[r²SCAN with spin–orbit coupling] Cd3UO6 (R-3): valence spin splitting = 0.00 meV, valence spin splitting coefficient α = 0.00 eV Å, conduction spin splitting = 0.00 meV, conduction spin splitting coefficient α = 0.00 eV Å
[r²SCAN with spin–orbit coupling] Sr3Al3NbSi2O14 (P321): valence spin splitting = 0.00 meV, conduction spin splitting = 0.00 meV
[r²SCAN with spin–orbit coupling] C7H7BrN2O (P-1): valence spin splitting = 0.00 meV, valence spin splitting coefficient α = 0.00 eV Å, conduction spin splitting = 0.00 meV, conduction spin splitting coefficient α = 0.00 eV Å
[r²SCAN with spin–orbit coupling] Cs3KBr4 (Cmmm): valence spin splitting = 0.00 meV, valence spin splitting coefficient α = 0.00 eV Å, conduction spin splitting = 0.00 meV, conduction spin splitting coefficient α = 0.00 eV Å